Mg3NbIr4 (P4/mmm) / LAK / volume 15 Å³ per atom
bismuth aluminum telluride BiAlTe3 (P21/m) / SOGGA / volume 35 Å³ per atom
ordered Fe2Sb0.5As0.5 (Imma) / PET-OMat-S (machine-learned potential) / volume 15 Å³ per atom
Ba-Zn-Al compound BaZnAl3 (I4mm) / LDA / volume 21 Å³ per atom
BSeF (Amm2) / rVV10 / volume 19 Å³ per atom
ordered In0.6Ga0.2Al0.2N (Cm), pressure: 4 GPa / HSE / volume 13 Å³ per atom
stannite Cu2CdSiTe4 (I-42m), +3% biaxial strain in the (110) plane / LDA / volume 28 Å³ per atom
In4BSb5 (Imm2), under biaxial strain of -0.5% in the (001) plane / HSE / volume 31 Å³ per atom
lithium magnesium antimonide LiMgSb (P63mc) / WC / volume 24 Å³ per atom
RhPtGe (F-43m) / r²SCAN / volume 16 Å³ per atom
Ba2Y2LiAg3 (I4mm), -1.5% uniaxial strain along [001] / MACE-MPA-0 (machine-learned potential) / volume 29 Å³ per atom
Ni3Si (Pm-3m), +1% uniaxial strain along [110] / r²SCAN / volume 10 Å³ per atom